Computed values

GFN1-xTB (tight binding) predicts that ordered Sn0.125Si0.875 (#6) ((001) in-plane biaxial strain of -0.5%) has a strain energy of 0.590 meV per atom and an avg. in-plane stress (+ = tension) of -0.792 GPa.
PBE+D3(BJ) predicts that K4SrSe2F2 (P4/mmm) (+2.4% uniaxial strain along [001], other dimensions held) has a strain energy of -0.034 meV per atom and a tension-positive uniaxial stress of 0.085 GPa.
PET-OMat-S (machine-learned potential) gives PdPtCo2O4 (#12) (+3% uniaxial deformation along [001], cell otherwise fixed) a strain energy of 7.838 meV per atom and a tension-positive uniaxial stress of 7.710 GPa.
PET-OMat-S (machine-learned potential) gives Ca3Al2N4 (#15) (uniaxial [001] strain of -1%) a strain energy of 0.621 meV per atom and a tension-positive uniaxial stress of -1.452 GPa.